DFT results

1. inverse perovskite La$_3$InN(211) surface: r2SCAN+rVV10 surface formation energy 1.2 J/m²
2. intermetallic LiNdBi(101) surface (Pnma, No. 62): r2SCAN+rVV10 surface formation energy 0.9 J/m²
3. vanadium gallium carbide (V$_5$GaC$_2$) (Immm, No. 71), (015)-oriented surface: DFT-r2SCAN surface formation energy 2.8 J/m²
4. intermetallic Cs$_3$AgSn$_4$(110) surface (Pmmn, No. 59): r2SCAN+rVV10 (remark: may be polar) surface formation energy 0.3 J/m²
5. intermetallic Zr$_2$Zn$_2$In(150) surface (Cmmm, No. 65): DFT-r2SCAN surface formation energy 1.7 J/m²
6. In$_{31}$WTe$_{16}$S$_{32}$(20$\bar{1}$) surface (Cm, No. 8): r2SCAN+rVV10 surface formation energy 0.5 J/m²
7. orthorhombic lanthanum copper oxide(100) surface: DFT-r2SCAN surface formation energy 1.0 J/m²
8. hafnium zirconium titanium silicide (HfZr$_4$TiSi$_4$) (P4/m, No. 83), (111)-oriented surface: DFT-r2SCAN surface formation energy 2.1 J/m²
9. orthorhombic rhodium monogermanide(010) surface: DFT-r2SCAN surface formation energy 1.6 J/m²
10. 6-manganese tetraphosphide(1$\bar{1}$2) surface (P$\bar{1}$, No. 2), NSP calculation: DFT-r2SCAN (remark: perhaps lowered by a distortion) surface formation energy 1.1 J/m²
11. intermetallic PtCu$_6$(10$\bar{1}$7) surface (R$\bar{3}$m, No. 166): DFT-r2SCAN surface formation energy 1.6 J/m²
12. strontium copper silver phosphide (Sr$_{17}$Cu$_{18}$AgP$_{18}$) (C2, No. 5), (100)-oriented surface: DFT-r2SCAN surface formation energy 0.8 J/m²
13. intermetallic Ti$_3$MnCo$_4$(0001) surface (R$\bar{3}$m, No. 166): DFT-r2SCAN surface formation energy 2.8 J/m²
14. intermetallic HfNb$_2$Re(100) surface (Fm$\bar{3}$m, No. 225): DFT-r2SCAN surface formation energy 2.6 J/m²
15. lanthanum platinum gallium silicide (La$_2$Pt$_3$GaSi$_4$) (P$\bar{4}$m2, No. 115), (111)-oriented surface: DFT-r2SCAN surface formation energy 1.3 J/m²
16. NaAu4In2 (I4/mmm), (103) surface: DFT-r2SCAN (remark: perhaps lowered by a distortion) surface formation energy 0.5 J/m²
17. Na$_3$CaTbMo$_4$O$_{16}$(001) surface (P$\bar{1}$, No. 2): DFT-r2SCAN surface formation energy 0.5 J/m²
18. Zr6ON (R-3), (11-23) surface: DFT-r2SCAN surface formation energy 1.8 J/m²
19. Ca3CoC4 (C2/m), (001) surface, no spin: DFT-r2SCAN surface formation energy 0.8 J/m²
20. lithium tantalum niobium oxide (Li$_4$TaNb$_3$O$_{12}$) (R3, No. 146), (10$\bar{1}$4)-oriented surface: DFT-r2SCAN surface formation energy 0.9 J/m²
21. MgTiPt2 (P4/mmm), (001) surface: DFT-r2SCAN surface formation energy 1.8 J/m²
22. intermetallic CoPd$_6$Cu(100) surface (Fm$\bar{3}$m, No. 225): DFT-r2SCAN surface formation energy 1.7 J/m²
23. MgZnB$_2$O$_5$(10$\bar{2}$) surface (P$\bar{1}$, No. 2): DFT-r2SCAN surface formation energy 0.5 J/m²
24. strontium copper antimonide (SrCuSb) (P6$_3$/mmc, No. 194), (11$\bar{2}$4)-oriented surface: DFT-r2SCAN surface formation energy 0.7 J/m²